Simulation summary

Within r2SCAN, Si on In's site in InAlP2 (space group P-4m2) is found to have a distance from the Si atom to its nearest neighbour, P (charge +1) of 2.30 Å and a displacement of the Si atom from the lattice site (charge +1) of 0.01 Å.